crystal  functional  remark  result
Pnma BaCO₃(001)/I4̄2d CuAlSe₂(101) heterointerface  r2SCAN+rVV10 with HSE06 band edges  -  E_v(film) - E_v(substrate) -1.58 eV; E_c(film) - E_c(substrate) 2.38 eV
F4̄3m InP(110) with a Pm3̄m CsAu(110) overlayer  r2SCAN+rVV10  -  work of separation 0.609 J/m^2; shortest nearest-neighbor distance across the interface 2.83 Å; interfacial dipole energy -2.21 eV
PtSTe/ZrSeS van der Waals heterostructure  r2SCAN+rVV10 with HSE06 band edges  unreliable, as it has next to no gap  E_c(top layer) - E_c(bottom layer) 0.920 eV
P3̄m1 La₂O₃(011̄1) contacted by Fm3̄m Pd(110)  r2SCAN+rVV10 with HSE06 band edges  this method failed a lab check: a barrier's change between two metals on one substrate  barrier height Φ_Bn 2.82 eV; barrier height Φ_Bp 2.45 eV